Computed values

PBEsol ΔSCF on r2SCAN geometries run on slab of orthorhombic Hf0.5Zr0.5O2 between the (001) faces of two tungsten electrodes, O atom (bonded to 2 Hf at 2.10 to 2.14 Å and 2 W at 2.17 Å; 1.5 Å into the orthorhombic Hf0.5Zr0.5O2 from the electrode's outer plane that the polarization points towards) in a stack (remark: atoms' shifts narrowly missed their lab check; one small model of the interface; the oxide's binding energies are probably too high) finished: Fermi-level-referenced O 1s binding energy (calibrated with one measured line) = 531.43 eV
CCSD(T)//ωB97X-D3(BJ) run on the gas-phase ion-pair formation e⁻ + AlMe(OAc) → AlMe⁺ + OAc⁻ + e⁻ (remark: not checked against measurements) finished: thermochemical threshold Eth(0 K) = 8.83 eV
r2SCAN+rVV10 run on SiCl4 on hydroxylated rutile SnO2 (110) with 4.7 on-top OH and 4.7 bridging OH groups per nm², intact molecule, surface coverage 0.78 nm^-2 finished: deformation energy of the surface = 0.01 eV, adsorbate strain energy (distortion/interaction analysis) = 0.00 eV, adsorbate-surface interaction energy relative to the deformed fragments = -0.47 eV, nonlocal dispersion component of E_ads = -0.33 eV, adsorption-induced change in zero-point energy = 0.01 eV, highest harmonic ν̃ of the adsorbate = 612 cm-1
r2SCAN+rVV10 run on InEt3 adsorbed on amorphous InGaZnO4 with 6.9 OH per nm², coverage 0.86 per nm², intact (remark: one small patch, and a learned potential made the glass; the surface is metastable, as it has a lower form) finished: net Bader charge of the adsorbate = -0.05 e, vacuum level shift ΔE_vac due to adsorption = 0.20 eV